Simulation summary

Q: What does DFT (r2SCAN) give for a Si vacancy (V(Si)) in WSi2 in I4/mmm (remark: not checked against measurements)?
A: The migration volume (in the basal plane) is 1.6 Å³, the Vineyard attempt frequency (in the basal plane) is 13 THz and the magnitude of the saddle's imaginary frequency (in the basal plane) is 3.8 THz.